DFT results

At the r2SCAN+rVV10 level, GaZnSbTe (No. 160) shows a calculated density of 5.63 g/cc, a formation energy ΔEcp relative to the most competing phases of 18 meV atom⁻¹ and an atomization energy per atom of 2.86 eV atom⁻¹.
At the r²SCAN level, VLiN2 (No. 33) shows an average volume per atom of 11 Å3/atom.